Computed values

Crystal; Symmetry; System; Theory; Remark; Result
orthorhombic ordered Sn0.5Ge0.5O2; Cmmm; (010) facet, t_film = 9.8 Å; DFT-PBEsol; -; EA 6.3 eV
CoSi2; -; (111) film, about 12 Å thick, with Ta for the outermost Si; DFT (LDA); -; density of states within about 0.2 eV of the Fermi energy 0.345 states/eV per atom
tetragonal Pt2Ge; I4/mmm; -; DFT-PBEsol; -; mean atomic volume 16 Å^3/atom
orthorhombic Si4CGe3; Amm2; neutral interstitial F atom, periodic cell with 32 atoms; DFT-PBEsol; -; density of states within about 0.4 eV of the Fermi energy 0.176 states/eV per atom
In2GaAlSb4; Cm; (010) surface, 9.1 Å film; PBEsol0; -; EA 3.5 eV
rhombohedral ZnTlGaO4; R3m; Au-for-Zn substitution, substitution level 1/4; DFT-PBEsol; -; substitutional energy 4.4 eV
trigonal SnGe2Se2Te; P3m1; (11-20) facet, t_film = 6.2 Å; HSE06@PBE; -; theoretical band gap Eg 1.0 eV
orthorhombic GaAl2N3; Imm2; (010) facet, t_film = 9.4 Å; DFT-PBEsol; -; "mean distance to the closest neighbouring atom 1.859 Å; slab thickness between the outermost nuclei 7.894 Å; separation of the closest pair of atoms 1.791 Å"
orthorhombic Ni2GaAs; Pmc2_1; -; MACE-MPA-0 (machine-learned potential); -; K0 109 GPa
rhombohedral CdPbSeTe; R3m; Al-for-Cd substitution, 14.3% Al doping; DFT-PBE; -; theoretical energy gap between occupied and unoccupied states 0.000 eV
In4GaAs5; Cm; N substituting for As (site 1 of 5), 1 in 15; PET-OMAD-S (machine-learned potential); -; substitutional energy 1.0 eV
Pt2NiTe3; -; (100) film, about 8 Å thick (on the ordered crystal's own axes), with Se for the outermost Te; DFT-PBEsol; -; "mean distance to the closest neighbouring atom 2.486 Å; distance between the outermost atomic planes 5.698 Å; substituent–host nearest-neighbor distance in the film 2.464 Å"
SbGaSe2Te; C2/m; sheet, 1 layer; PET-OMat-S (machine-learned potential); doubtful: it includes the strain energy of another functional's geometry; formation energy -0.2 eV/atom
orthorhombic Mg2ZnO3; Immm; -; PET-OMAD-S (machine-learned potential); -; mean atomic volume 9 Å^3/atom
monoclinic PtPd2Hg; C2/m; (010) facet, t_film = 4.4 Å; DFT-PBE; -; surface energy per unit area 1.3 J/m2
cubic Ti4GeC3; P-43m; As-for-Ge substitution, substitution level 1/4; DFT-PBE; -; substitutional energy -1.8 eV
tetragonal Ti2MnCo; P4/mmm; (110) facet, t_film = 6.3 Å; DFT-PBE; -; "density of states within about 0.2 eV of the Fermi energy 1.067 states/eV per atom; degree of spin polarisation around EF -33.53 %; largest atomic spin magnetic moment 2.101 Bohr magnetons"
BeCo2Si; Fm-3m; neutral Be vacancy, 32-atom cell, from the pure elements; PET-OMat-S (machine-learned potential); -; E_f 1.2 eV
trigonal ordered W0.5Mo0.5S0.5Se1.5; P3m1; neutral vacancy on the Mo sublattice, periodic cell with 24 atoms; DFT-PBE; doubtful; "M_tot per cell 0.377 Bohr magnetons; largest atomic spin magnetic moment 0.066 Bohr magnetons"
Al4PN3; -; sheet; SevenNet-0 (machine-learned potential); -; formation energy -0.5 eV/atom
rhombohedral ordered Bi2Te1.5Se1.5; R-3m; -; PET-MAD-S 1.6+D3(BJ) (machine-learned potential); doubtful: the cell and its end members may not have kept one structure; ΔE_mix vs. R-3m Bi2Te3 and R-3m Bi2Se3 5.552 meV atom⁻¹
monoclinic BiSb3Se2Te4; Cm; (010) facet, t_film = 8.4 Å; DFT-PBE; -; ionization potential 5.0 eV
hexagonal Na2Sr2CS; P-6; -; DFT-HSE06; -; "theoretical widest DOS gap near the Fermi level EF 0.566 eV; theoretical energy gap between occupied and unoccupied states 0.566 eV"
trigonal ordered Mg0.5Zn0.5O; P3m1; (11-20) facet, t_film = 8.2 Å; optB86b-vdW; doubtful: it includes the strain energy of another functional's geometry; surface energy per unit area 1.4 J/m2